Compound & Space group & System & Functional & Remark & Result \\
\hline
α′-InAg$_3$ & Pm$\bar{3}$m & - & LDA (VWN) & - & electronic DOS in a window of about ±0.2 eV centered on the Fermi energy 0.311 states/eV per atom; ⟨v$_F$⟩ 12.14 10⁵ m/s \\
(11$\bar{2}$0)-oriented AlInNSb surface & P3m1 & 5.8-Å-thick slab & DFT (LDA) & doubtful & electronic DOS in a window of about ±0.2 eV centered on the Fermi energy 0.107 states/eV per atom \\
(10$\bar{1}$0)-oriented MoHfP surface & P$\bar{6}$2m & 12.0-Å-thick slab & DFT-PBE & doubtful & electronic DOS in a window of about ±0.2 eV centered on the Fermi energy 0.560 states/eV per atom \\
(001)-oriented ζ-Fe2N-type tungsten hemicarbide surface & - & 7.8-Å-thick slab & DFT-PBEsol & - & electronic DOS in a window of about ±0.2 eV centered on the Fermi energy 0.625 states/eV per atom \\
PtCu3 & P2/m & (100) surface, 12.6 Å film & rev-vdW-DF2 & - & electronic DOS in a window of about ±0.2 eV centered on the Fermi energy 0.436 states/eV per atom \\
(101)-oriented NiCoSi$_4$ surface & P4/mmm & 6.2-Å-thick slab & revPBE & doubtful & electronic DOS in a window of about ±0.2 eV centered on the Fermi energy 0.230 states/eV per atom \\
β-MoB & Cmcm & (001) surface, 6.1 Å film & DFT-r2SCAN & - & electronic DOS in a window of about ±0.2 eV centered on the Fermi energy 0.609 states/eV per atom \\
Ti2CN & Pmmn & (010) surface, 6.4 Å film & DFT-PBEsol & - & electronic DOS in a window of about ±0.2 eV centered on the Fermi energy 0.296 states/eV per atom \\